Computed values

- orthorhombic ordered Ga0.25Al0.75P [Pmm2, no. 25], neutral Al-on-Ga antisite defect, biaxially strained by -0.75% in the (100) plane ({110} in cubic notation), cell of 32 atoms: DFT (r2SCAN) median of the optical transition energies 5.200 eV
- orthorhombic AgCu2PS4 [Pmn21, no. 31]: HSEsol median of the optical transition energies 6.265 eV
- PbTa2V2O11 [R-3m]: DD-RSH-CAM median of the optical transition energies 8.911 eV
- monoclinic Cd2Zn2Hg2S3Se3 [Cm, no. 8]: SOGGA11-X median of the optical transition energies 8.105 eV